DFT results

Si monomer on Ru(0001); r2SCAN+rVV10; d_min(adatom–Ru) at the lowest-energy adsorption site: 2.34 angstrom; vertical distance above the outermost atom of the clean surface, at the minimum-energy site: 1.67 angstrom; atoms-in-molecules (AIM) charge at the lowest-energy site: 0.58 e; absolute value of the Hirshfeld-projected spin moment on the adatom, most stable site: 0.00 Bohr magnetons